RPBE gives ZrHfO4 [P-4m2] (+2% biaxial strain in the (001) plane) a calculated minimum direct band gap of 4.047 eV.
HSEsol predicts that Cs2CuNbSe4 [Fddd] (at 0.5 GPa) has a calculated minimum direct band gap of 2.868 eV.
HSE06@PBE gives Sb4Se3Te3 [C2] a calculated minimum direct band gap of 0.982 eV.
B3LYP gives tetragonal PbTiO3 [P4mm] a calculated minimum direct band gap of 3.857 eV.